With HSE, we obtain for TiVMoRu in F-43m a DOS within ~0.2 eV of E_F of 0.671 states/eV per atom and an average Fermi velocity of 4.806 10⁵ m/s. Calculations on AuBiOS in Cmme with GGA-PBEsol yield a DOS within ~0.2 eV of E_F of 0.045 states/eV per atom, a G_VRH of 28.40 GPa, a Young's modulus E in the Hill approximation of 77.14 GPa, a Poisson's ratio from the Hill-averaged bulk and shear moduli of 0.358, a polycrystalline longitudinal sound velocity of 3.499 km/s and an aggregate shear-wave velocity V_S of 1.645 km/s. With GGA-PBEsol, we obtain for NiAlGe in F-43m (+2.4% strain applied along the [110] axis) a DOS within ~0.2 eV of E_F of 0.344 states/eV per atom, an average Fermi velocity of 8.709 10⁵ m/s, an E_strained − E_unstrained of 4.133 meV atom⁻¹ and a uniaxial stress (+ tensile, − compressive) of 3.832 GPa. Calculations on Zr2Ir3Cd2 in R-3m (+2.4% strain applied along the [1-100] axis) with GGA-PBEsol yield a DOS within ~0.2 eV of E_F of 0.506 states/eV per atom, an E_strained − E_unstrained of 4.839 meV atom⁻¹ and a uniaxial stress (+ tensile, − compressive) of 3.344 GPa. With WC, we obtain for delafossite PdCoO2 (+1.5% uniaxial deformation along [0001], cell otherwise fixed) a DOS within ~0.2 eV of E_F of 0.201 states/eV per atom and an average Fermi velocity of 4.373 10⁵ m/s. With optB88-vdW, we obtain for TiAgAl3 in P3m1 a DOS within ~0.2 eV of E_F of 0.643 states/eV per atom. With r2SCAN+SOC, we obtain for CuAuZnPbSe4 in I-4 (fixed CuAuZnGeSe4 cell) a DOS within ~0.2 eV of E_F of 0.236 states/eV per atom. With GGA-PBEsol, we obtain for AgAl3 in Pmmm (fixed NiAl3 cell) a DOS within ~0.2 eV of E_F of 0.347 states/eV per atom.